crystal & symmetry & theory & remark & result \\
\hline
Zn3Cr3O8 & R-3m & r2SCAN+U & - & largest atomic moment 2.28 μB; magnetisation 0.64 T; size of the spin polarisation at Fermi level 100 %; lead of parallel spins over the best other order 17 meV per magnetic atom \\
Fe5Pd & P4/mmm & DFT-r2SCAN & the magnetic order is undecided & largest atomic moment 3.15 μB; magnetisation 2.26 T; size of the spin polarisation at Fermi level 60 %; lead of parallel spins over the best other order 4 meV per magnetic atom \\
Sm3Co6Sn5 & Immm & DFT-PBEsol & 4f moments left out & largest atomic moment 1.22 μB; magnetisation 0.00 T; size of the spin polarisation at Fermi level 0.00 %; lead of parallel spins over the best other order -33 meV per magnetic atom \\
Dy5AuTl4 & P4/mmm & DFT-r2SCAN & 4f moments left out; the magnetic order is undecided & largest atomic moment 0.11 μB; magnetisation 0.02 T; size of the spin polarisation at Fermi level 0.00 %; lead of parallel spins over the best other order 1 meV per magnetic atom \\
Sc5Ni2Bi & I4/mcm & DFT-r2SCAN & the magnetic order is undecided & largest atomic moment 0.18 μB; magnetisation 0.08 T; size of the spin polarisation at Fermi level 27 %; lead of parallel spins over the best other order 0.0 meV per magnetic atom \\
Mn5C2 & C2/c & r2SCAN+rVV10 & - & largest atomic moment 2.96 μB; magnetisation 0.21 T; size of the spin polarisation at Fermi level 12 %; lead of parallel spins over the best other order -98 meV per magnetic atom \\
sodium manganese silicate & Pc & DFT-r2SCAN & - & largest atomic moment 3.97 μB; magnetisation 0.00 T; lead of parallel spins over the best other order -2 meV per magnetic atom \\
Zr5AgPb3 & P63/mcm & DFT-r2SCAN & the magnetic order is undecided & largest atomic moment 0.04 μB; magnetisation 0.02 T; size of the spin polarisation at Fermi level 0.00 %; lead of parallel spins over the best other order 0.0 meV per magnetic atom \\
TiICl2 & P-1 & r2SCAN+U+rVV10 & the magnetic order is undecided & largest atomic moment 0.84 μB; magnetisation 0.10 T; lead of parallel spins over the best other order 0.0 meV per magnetic atom \\
ScTc & Pmma & DFT-r2SCAN & - & largest atomic moment 0.78 μB; magnetisation 0.00 T; size of the spin polarisation at Fermi level 0.00 %; lead of parallel spins over the best other order -16 meV per magnetic atom \\
NaMnSi2O6 & C2/c & r2SCAN+U & - & largest atomic moment 3.34 μB; magnetisation 0.44 T; lead of parallel spins over the best other order 2 meV per magnetic atom \\
BaMgCoN2 & C2/m & DFT-r2SCAN & - & largest atomic moment 1.65 μB; magnetisation 0.00 T; lead of parallel spins over the best other order -156 meV per magnetic atom \\